Computed values

Cd6SSe3Te2 (space group Pm), Bi substituting for Te (site 1 of 2), 1 in 8 / BEEF-vdW (remark: doubtful: it includes the strain energy of another functional's geometry) / substitution energy: 1.86 eV
lanthanum zinc nitride LaZn₃N₃ (space group P6₃/mmc), copper-on-zinc substitution (Cu_Zn) (4-fold site), site fraction 1/18 / WC (remark: doubtful: it includes the strain energy of another functional's geometry) / substitution energy: 1.66 eV
beryllium copper tin telluride BeCu₂SnTe₄ (space group I4̄), bismuth-on-tellurium substitution (Bi_Te), site fraction 1/16 / r²SCAN+rVV10 / substitution energy: 1.29 eV
BiAt (space group C2/m), tellurium-on-bismuth substitution (Te_Bi) (5-fold site), site fraction 1/12 / HSE06+D3(BJ) (remark: doubtful: it includes the strain energy of another functional's geometry) / substitution energy: 1.32 eV
delta-AuSn (space group P6₃/mmc), arsenic-on-gold substitution (As_Au), site fraction 1/16 / GAM (remark: doubtful: it includes the strain energy of another functional's geometry) / substitution energy: 0.71 eV
BeZnSi₂As₄ (space group I4̄), indium-on-zinc substitution (In_Zn), site fraction 1/4 / DFT-PBEsol / substitution energy: 1.18 eV
hafnium telluride HfTe₃ (space group P2₁/m), bismuth-on-hafnium substitution (Bi_Hf), site fraction 1/8 / optB88-vdW (remark: doubtful: it includes the strain energy of another functional's geometry) / substitution energy: 3.07 eV
barium titanium oxide BaTiO₃ (space group Amm2), sodium-on-titanium substitution (Na_Ti), site fraction 1/8 / DFT (r2SCAN) / substitution energy: 10.87 eV
Rb₂Ag₂GeS₄ (space group C2/c), calcium-on-silver substitution (Ca_Ag) (site 1 of 2), site fraction 1/8 / DFT (r2SCAN) / substitution energy: -1.93 eV
molybdenum nitride MoN (space group P6₃/mmc), lutetium-on-molybdenum substitution (Lu_Mo) (site 1 of 2), site fraction 1/16 / hybrid DFT (HSE06) / substitution energy: -1.96 eV
γ′-TaCo₃, calcium-on-tantalum substitution (Ca_Ta), site fraction 1/8 / SevenNet-l3i5 (machine-learned potential) / substitution energy: 2.05 eV
indium selenide In₂Se (space group P6₃/mmc), lead-on-indium substitution (Pb_In), site fraction 1/16 / optB88-vdW (remark: doubtful: it includes the strain energy of another functional's geometry) / substitution energy: 0.96 eV
Mn2V3O8 (space group C2/m), Bi substituting for Mn, 1 in 4 / DFT-PBEsol / substitution energy: 1.53 eV
ZrS2 (space group P63mc), Sb substituting for Zr, 1 in 8 / r²SCAN+D3(BJ) / substitution energy: 5.13 eV
intermetallic Pd₃In₇ (space group Im3̄m), magnesium-on-palladium substitution (Mg_Pd), site fraction 1/12 / optPBE-vdW (remark: doubtful: it includes the strain energy of another functional's geometry) / substitution energy: 1.43 eV
BaLaCuS₂Se (space group Cmcm), chlorine-on-selenium substitution (Cl_Se), site fraction 1/6 / hybrid DFT (HSE06) (remark: doubtful: it includes the strain energy of another functional's geometry) / substitution energy: 0.65 eV
calcium magnesium copper arsenide Ca₂MgCu₃As₄ (space group P4̄m2), nickel-on-copper substitution (Ni_Cu) (4-fold site), site fraction 1/12 / hybrid DFT (HSE06) / substitution energy: 0.38 eV
ordered Sn₀.₅Ge₂.₅C (space group Cm), silicon-on-carbon substitution (Si_C) (next to 2 Ge and 2 Sn), site fraction 1/8 / PET-MAD-S 1.6 (machine-learned potential) / substitution energy: -0.68 eV
intermetallic YbIr₂ (space group Fd3̄m), scandium-on-ytterbium substitution (Sc_Yb), site fraction 1/8 / DFT (r2SCAN) / substitution energy: -0.31 eV
CdHg₃STe₃ (space group Pmm2), gallium-on-cadmium substitution (Ga_Cd), site fraction 1/4 / r²SCAN+D4 (remark: doubtful: it includes the strain energy of another functional's geometry) / substitution energy: 0.66 eV
tantalum arsenide TaAs (space group I4₁md), titanium-on-tantalum substitution (Ti_Ta), site fraction 1/18 / DFT-PBEsol (remark: doubtful) / substitution energy: -0.74 eV
Cu2CdSiS4 (space group Pmn21), As substituting for Cu, 1 in 8 / SCAN+rVV10 (remark: doubtful: it includes the strain energy of another functional's geometry) / substitution energy: 2.76 eV
Hf₂Nb₂S₅Te₃ (space group Pm), arsenic-on-tellurium substitution (As_Te) (site 3 of 3), site fraction 1/6 / rVV10 / substitution energy: 0.41 eV
NaCl-type GaTe, boron-on-tellurium substitution (B_Te), site fraction 1/16 / mBEEF (remark: doubtful: it includes the strain energy of another functional's geometry) / substitution energy: 2.68 eV
cubic SrTiO₃, silicon-on-titanium substitution (Si_Ti), site fraction 1/8 / PET-OMAD-S+D3(BJ) (machine-learned potential) / substitution energy: 1.24 eV
InBiO4 (space group P2/c), N substituting for O (next to 2 Bi and 1 In), 1 in 16 / DFT-PBEsol / substitution energy: 4.32 eV
HfGe₂SiO₈ (space group C2/m), tin-on-germanium substitution (Sn_Ge), site fraction 1/4 / hybrid DFT (HSE06) (remark: doubtful: it includes the strain energy of another functional's geometry) / substitution energy: 0.39 eV
intermetallic Sr₂Ag₃ZnAl₄ (space group C222), gold-on-silver substitution (Au_Ag) (4-fold site), site fraction 1/9 / vdW-DF2 (remark: doubtful: it includes the strain energy of another functional's geometry) / substitution energy: -0.91 eV
intermetallic Sr₂Pt₅Ag₅ (space group Pmmm), copper-on-silver substitution (Cu_Ag) (12-fold site), site fraction 1/10 / DFT-PBEsol / substitution energy: -0.04 eV
tantalum chromium gallium carbide TaCrGaC (space group P3̄m1), germanium-on-carbon substitution (Ge_C) (next to 6 Cr), site fraction 1/8 / hybrid DFT (HSE06) (remark: doubtful: the cells may be in different spin or electronic states, so their differences needn't come from the stated change) / substitution energy: -4.33 eV
intermetallic La₂Pd₃CuAl₄ (space group P4̄m2), nickel-on-copper substitution (Ni_Cu), site fraction 1/4 / vdW-DF-C09 (remark: doubtful: it includes the strain energy of another functional's geometry) / substitution energy: -0.32 eV
tungsten titanium molybdenum sulfide W₂TiMoS₈ (space group P3m1), antimony-on-molybdenum substitution (Sb_Mo), site fraction 1/4 / DFT (LDA) (remark: doubtful: it includes the strain energy of another functional's geometry) / substitution energy: 5.90 eV